Calculated properties

crystal, theory, atomic volume [Å3/atom]
half-Heusler ZrIrSb, r2SCAN+rVV10, 20.9